Crystal	System	Method	Bader charge of the reacting Cu atom at the transition state [e]	Bader charge of the reacting Si atom at the transition state [e]	Bader charge of the reacting N atom at the transition state [e]
bare Cu(110)	reaction SiMe3(NMe2) → SiMe3* + NMe2* (SiMe3(NMe2) = (dimethylamino)trimethylsilane), 1.08 nm² cell	r2SCAN+rVV10	-0.02	2.49	-1.20